First-principles data

r²SCAN+rVV10 predicts that Pb2MgF6 (P-3) has a cell volume per atom of 13.2 A^3/atom.